Simulation summary

Within TASK, an As dangling bond (backed by one As, one Ga and one In) with added S near the interface of Al2O3 on As-terminated In0.5Ga0.5As(001) (0.9 Å deep in In0.5Ga0.5As, interface 1, top As-terminated In0.5Ga0.5As(001)/Al2O3 interface) (remark: one site in one model; one charge is only metastable; a lower structure may be missing; the passivant also bonds to other atoms; includes a wider rearrangement of the stack; the same calculation in HSE06 missed its lab check) is found to have an ε(+1/0) − E_VBM, In0.5Ga0.5As of -0.30 eV, an ε(+1/-1) − E_VBM, In0.5Ga0.5As of -0.38 eV and an ε(0/-1) − E_VBM, In0.5Ga0.5As of -0.47 eV.